Computed values

compound; space group; system; method; volume [A^3/atom]
Hg2SSe; P3m1; +1.2% biaxial strain parallel to (0001); PET-OMat-S (machine-learned potential); 29.3